{"formula": "a-In–Ga–Zn–O with cation ratio In:Ga:Zn = 1:1:2", "case": "H atom (neighbours Zn at 1.65 Å (which has 3 O), In at 1.90 Å (4 O); nearest O at 2.77 and 2.78 Å) at an O vacancy holding one H (charge +1; as H on metal; the missing O was bonded to 1 In and 3 Zn; nearest metals Zn at 1.8 Å, In at 2.1 Å, Zn at 2.3 Å, Zn at 2.5 Å and Zn at 3.6 Å)", "xc": "LAK on r2SCAN geometries", "remark": "such values missed their lab check, which had only other elements; a learned potential made the glass", "quadrupole coupling C_Q of ²H [MHz]": 0.056, "field-gradient asymmetry η": 0.50}
{"formula": "bare (0001)-oriented Ru", "case": "band of the bend of CH bonded to two C and Ru (mixed with the bend of NH bonded to C and Ru; C-C stretch of CH bonded to two C and Ru; the 7th highest in wavenumber of 7 such; 5 modes per cell) at the reacting site after the step aniline → NHPh* + H* (aniline dissociates at a bond to H), 1.0 nm² supercell", "xc": "rev-vdW-DF2", "remark": "not checked against measurements; the product may have lower forms", "infrared intensity (per cell, field normal to the surface) [km/mol]": 47}
{"formula": "4-layer stack of H-MoTe2 in AbA CaC AbA BcB stacking", "case": "stacking order: bottom → top, anions: uppercase", "xc": "optB86b-vdW", "remark": "not checked against measurements", "mean electrostatic potential at layer 2's atoms minus layer 1's (from the bottom) [mV]": 60.5, "mean electrostatic potential at layer 3's atoms minus layer 2's (from the bottom) [mV]": -53.9, "mean electrostatic potential at layer 4's atoms minus layer 3's (from the bottom) [mV]": -63.6}
{"formula": "amorphous HfO2 surface bearing 6.7 OH groups per nm²", "case": "SiH4 adsorbed, surface cell area 1.19 nm², p = 10 Pa", "xc": "transition-state theory on r2SCAN+rVV10", "remark": "not checked against measurements; one patch of a glass that a learned potential made", "log10 of the equilibrium fractional coverage by the intact molecule, ignoring reactions (250 °C)": -6.9}
{"formula": "gas-phase dissociative electron attachment e⁻ + InMe(NiPr2) → In(NiPr2)⁻ + CH3", "xc": "ωB97M-V//ωB97X-D3(BJ)", "remark": "not checked against measurements", "thermochemical threshold energy at 0 K [eV]": 0.73}
{"formula": "bare (110) face of tungsten", "case": "reaction HfCl4 → HfCl3* + Cl* at a full inhibitor layer of 1-hexyne (bound by BuCCH → C6H9* + ½ H2; 5.4 per nm²), 1.48 nm² surface unit cell", "xc": "rev-vdW-DF2//r2SCAN+rVV10", "remark": "not checked against measurements; the inhibitors move aside, over an unknown barrier; the top may be a constrained point on the way into the layer", "transition-state energy (relative to the separated reactants) [eV]": 1.86, "shift of the transition-state energy by the inhibitor (inhibited less uninhibited surface, each at its best site) [eV]": 4.48}
{"formula": "reaction of [Ti(OH)4(H2O)2] with CH2O2 in water to give [TiO(CHO2)(OH)(H2O)3] and H2O", "case": "ligand, in any protonation state: formate", "xc": "DLPNO-CCSD(T)/CBS//B3LYP-D4 plus ωB97M-V/SMD solvation with no outer waters", "remark": "not checked against measurements, and ωB97M-V/SMD's mean absolute error on binding constants is 8.1 log units", "log10 of the equilibrium constant at 25 °C": 9.8}
{"formula": "polar o-Hf0.5Zr0.5O2 with 6.25% of the cations replaced by Y and 1.56% of the O sites left vacant as compensation", "case": "film constrained in plane to the (111) net of the polar phase, biaxially strained by +1%, own lowest-energy orientation, alloy modeled by one Hf15Zr15Y2O63 SQS", "xc": "LDA", "remark": "not checked against measurements", "energy relative to the polar Pca21 film [meV per formula unit]": 0.0}
{"formula": "dissociative electron ionisation of an isolated SiH(NSi2H6) molecule into Si(NSi2H6)⁺, atomic hydrogen and 2 outgoing electrons", "xc": "B2GP-PLYP-D3(BJ)//ωB97X-D3(BJ)", "remark": "not checked against measurements", "thermochemical threshold energy at 0 K [eV]": 9.36}
{"formula": "gaseous MoI4", "case": "name: molybdenum tetraiodide", "xc": "ωB97M-V//ωB97X-D3(BJ)", "ground-state spin multiplicity": 3}
{"formula": "gaseous IrHCl2⁺", "case": "quartet, cation of: dichlorohydridoiridium", "xc": "ωB97X-D3(BJ)", "zero-point energy [eV]": 0.258}
{"formula": "gas-phase dissociation Me2C=CH2 → CH3C(CH)CH3 + H", "case": "parent molecule: isobutene", "xc": "ωB97M-V//ωB97X-D3(BJ)", "remark": "not checked against measurements", "bond dissociation energy at 0 K [eV]": 4.79}
{"formula": "an isolated pair of neutral Ag and Lu atoms", "case": "lowest electronic state found, relative to the separate atoms", "xc": "scalar-relativistic CCSD(T)", "remark": "not checked against measurements", "interaction energy (1.4 Å apart) [eV]": 38.18, "interaction energy (1.5 Å apart) [eV]": 24.51, "interaction energy (1.6 Å apart) [eV]": 15.47, "interaction energy (1.8 Å apart) [eV]": 5.696, "interaction energy (2 Å apart) [eV]": 1.311, "interaction energy (2.2 Å apart) [eV]": -0.746}
{"formula": "bare (111) face of copper", "case": "reaction [C2H3O2]* + Hf(NEtMe)4 → NEtMe* + [C2H3O2]Hf(NEtMe)3* (Hf(NEtMe)4 = tetrakis(ethylmethylamido)hafnium) at a full inhibitor layer of acetic acid (bound by AcOH → C2H3O2* + ½ H2; 6.7 per nm²), less one molecule per cell,, surface cell area 1.48 nm², p = 10 Pa", "xc": "transition-state theory on r2SCAN+rVV10", "remark": "not checked against measurements; a product has no bond to the surface, and might desorb; an unconfirmed saddle; with estimated vibrations", "log10 of the net rate per site in s⁻¹, ignoring competing reactions (150 °C)": -13.3, "log10 of the net rate per site in s⁻¹, ignoring competing reactions (250 °C)": -11.6, "log10 of the net rate per site in s⁻¹, ignoring competing reactions (350 °C)": -10.4}
{"formula": "CaNiGe", "sg": "P4/nmm", "case": "r2SCAN structure", "xc": "r2SCAN + spin-orbit coupling + Boltzmann transport with a constant mean free path", "remark": "the same calculation in r2SCAN missed its lab check; so anisotropic that a polycrystal's value can lie far from the mean", "apparent carrier density from the size of the mean Hall coefficient at 295 K [×10²² cm⁻³]": 6.01, "Hall mobility at 295 K per nm of mean free path [cm²/(V s)]": 0.843}
{"formula": "gaseous PtCl2", "case": "name: platinum dichloride", "xc": "r2SCAN-D4//ωB97X-D3(BJ)", "remark": "not checked against measurements", "vertical ionization energy [eV]": 10.46, "adiabatic ionization energy [eV]": 10.44, "vertical electron affinity [eV]": 3.13, "adiabatic electron affinity [eV]": 3.23, "anion vertical detachment energy [eV]": 3.38}
{"formula": "surface-bound SiH on the (0001) facet of cobalt", "case": "0.85 nm² surface supercell", "xc": "rev-vdW-DF2", "work function (1.2 per nm²) [eV]": 5.00, "mean Bader charge per adsorbate (1.2 per nm²) [e]": 0.34, "work function (9.4 per nm²) [eV]": 4.29, "mean Bader charge per adsorbate (9.4 per nm²) [e]": 0.33, "work function (11.8 per nm²) [eV]": 4.27, "mean Bader charge per adsorbate (11.8 per nm²) [e]": 0.27}
{"formula": "amorphous SiO2 bearing 4.1 OH groups per square nanometer", "case": "Si atom (in Cl5Si2; bonded to 2 Cl and Si, and to O of the surface) of the adsorbed product of the step O-H* + Si2Cl6 → O-Si(SiCl3)Cl2* + HCl (SiCl3 = trichlorosilyl), adsorbate coverage of 0.69 per nm²", "xc": "r2SCAN on r2SCAN+rVV10 geometries", "remark": "one small patch, and a learned potential made the glass; the surface is metastable, as it has a lower form; the product may have lower forms", "Bader charge of Si (ground state) [e]": 2.40, "Bader charge of Si (with the core hole, counting its charge) [e]": 1.70, "adsorbate's gain of Bader electrons with the core hole (which overstates the charge transfer)": 0.21}
{"formula": "adsorbed CH4 on the silicon-terminated (210) surface of HfSi (indexed with b < c < a)", "xc": "r2SCAN+rVV10//rev-vdW-DF2", "remark": "the same calculation in rev-vdW-DF2 missed its lab check", "adsorption energy (negative if bound) [eV]": -0.36}
{"formula": "CaF2 (111)", "case": "reaction Ca(acac)2* → Ca vacancy + Ca(acac)2(g) at a top Ca atom (originally bonded to 7 F), surface unit cell of 1.52 nm²", "xc": "r2SCAN+rVV10", "remark": "not checked against measurements; crowded by its periodic images", "desorption energy of the etch product [eV]": 4.53}
{"formula": "CO_ad → Cad + O_ad on the (111) surface of Pt", "xc": "optB88-vdW//rev-vdW-DF2", "remark": "not checked against measurements", "reaction energy (each species adsorbed separately) [eV]": 1.81}
{"formula": "H-decorated O vacancy near the interface of amorphous HfO2 on amorphous InGa3Zn2O8", "case": "at a depth of 2.5 Å in amorphous InGa3Zn2O8 from interface 1", "xc": "HISS", "remark": "one site in one model; includes a wider rearrangement of the stack; a lower structure may be missing; the passivant doesn't stay bonded at the defect; not checked against measurements", "binding energy (positive if bound) relative to a free H atom (Fermi level at the VBM of amorphous InGa3Zn2O8) [eV]": 6.79, "binding energy (positive if bound) relative to a free H atom (Fermi level at mid-gap of amorphous InGa3Zn2O8) [eV]": 4.89}
{"formula": "Al5W", "sg": "P6322", "case": "single Al self-diffusion hop by the vacancy mechanism, 2b-to-6g migration on the aluminum sublattice over 2.75 Å, displacement (0.34, 0.34, 0.25) in units of the lattice vectors", "xc": "PBEsol + a wind-force scattering model", "remark": "the same calculation in r2SCAN missed its lab check; the calculated sign isn't robust; its sign is often wrong in transition metals", "electron-wind coefficient K, the wind's effective charge times the resistivity (negative if pushed along the electron flow) (current along the jump) [μΩ cm]": -15}
{"formula": "gaseous tricarbonyl(methylcyclopentadienyl)manganese (Mn(MeCp)(CO)3)", "case": "Mn atom (bonded to 8 C), isolated molecular species", "xc": "r2SCAN+rVV10", "shortest bond length Mn-C [Å]": 1.77, "longest bond length Mn-C [Å]": 2.16}